First-principles data

Compound, Symmetry, Theory, Remark, Ratio of bulk modulus to shear modulus, Compressional wave velocity [km/s], Transverse elastic wave velocity vt [km/s], Debye-averaged speed of sound [km/s], T_Debye [K], Theoretical minimum κL [W/mK]
Mg3AgAu2, P-3m1, r2SCAN meta-GGA, "metallic, and in good metals electrons carry most of the heat", 2.63, 3.75, 1.88, 2.11, 242, 0.62
ordered Ba0.5Ca0.5F2, P4/mmm, r2SCAN meta-GGA, -, 2.34, 5.14, 2.68, 3.00, 351, 0.90
Ca2MgRh2, P4/mbm, r2SCAN meta-GGA, "metallic, and in good metals electrons carry most of the heat", 2.07, 4.68, 2.54, 2.83, 305, 0.71
HfPtGa5, P4/mmm, r2SCAN meta-GGA, "metallic, and in good metals electrons carry most of the heat", 3.32, 4.04, 1.87, 2.11, 243, 0.65
Mg3Pd2Ga2, R-3m, r2SCAN meta-GGA, "metallic, and in good metals electrons carry most of the heat", 2.06, 4.94, 2.68, 2.99, 346, 0.86
Hf3Zr3RhBi2, P-62m, r2SCAN meta-GGA, "metallic, and in good metals electrons carry most of the heat", 1.86, 4.30, 2.41, 2.68, 284, 0.64
MgPt3Zn2, P4/mmm, r2SCAN meta-GGA, "metallic, and in good metals electrons carry most of the heat", 2.45, 4.37, 2.25, 2.52, 307, 0.83
LaCu2Sb2O4Se2, I4/mmm, r2SCAN+rVV10, "metallic, and in good metals electrons carry most of the heat", 1.86, 4.25, 2.38, 2.65, 309, 0.77
Ca6PtO8, Fm-3m, r2SCAN meta-GGA, -, 1.68, 6.76, 3.90, 4.33, 534, 1.4
CoNiCu, P4/nmm, r2SCAN meta-GGA, "metallic, and in good metals electrons carry most of the heat", 2.33, 5.84, 3.05, 3.41, 458, 1.4
ZnNi2O4, I41/amd, r2SCAN+U, -, 2.63, 6.80, 3.42, 3.83, 532, 1.6
ordered Mg0.5Cd0.5S, P3m1, r2SCAN meta-GGA, -, 3.22, 4.94, 2.31, 2.61, 269, 0.64
Ti3Te2, I4/mmm, r2SCAN+rVV10, "metallic, and in good metals electrons carry most of the heat", 1.49, 3.95, 2.35, 2.61, 277, 0.61
Ni5AuZn6, Cmmm, r2SCAN meta-GGA, "metallic, and in good metals electrons carry most of the heat", 2.52, 5.00, 2.55, 2.86, 369, 1.1
Tb2Mo3Si4, P21/c, r2SCAN meta-GGA, "metallic, and in good metals electrons carry most of the heat", 1.57, 6.21, 3.65, 4.04, 470, 1.1
Sr3Fe3NbSi2O14, P321, r2SCAN+U, -, 2.68, 5.77, 2.88, 3.23, 405, 1.1